Simulation summary

tetragonal scheelite bismuth vanadate (I41/a, tetragonal), (001) face
functional: r2SCAN meta-GGA
r2SCAN E_ads(H2, molecular): -0.06 eV

BaCu2GeS4 (P3121, trigonal), (0001) face
functional: r²SCAN+rVV10
surface energy: 0.72 J/m²

Ca48Ge7BO64 (Fm-3m, cubic)
functional: r2SCAN meta-GGA
remark: the magnetic order is undecided
magnetic moment: 0.01 μ_B/atom

BiGe2Te4 (C2/m, monoclinic)
functional: r²SCAN+rVV10
elongation ratio of the Wulff shape: 1.15
equilibrium crystal shape (ECS) flatness: 1.234
fraction of the Wulff shape covered by the predominant {hkl} family: 28 %
mean specific surface energy of the Wulff polyhedron: 0.30 J/m²
E_f of a 5 nm nanoparticle: 0.034 eV/atom
sphericity of the equilibrium crystal shape: 0.91